Calculated properties

HSE06 on r2SCAN geometries predicts that elemental silicon [Fd-3m, cubic] (uniaxial tension along [111] superimposed on a constant hydrostatic pressure of 4 GPa, other stress components relaxed, stress and strain relative to the hydrostatic state) (remark: on a coarse k-mesh that may miss the band edges) has a band gap (at r2SCAN's highest stress) of 0.00 eV.
HSE06 on r2SCAN geometries gives aluminium nitride [P63mc, hexagonal] (WZ, (0001)[1-100] shear loading, other σij = 0) (remark: on a coarse k-mesh that may miss the band edges) a band gap (at r2SCAN's highest stress) of 4.55 eV.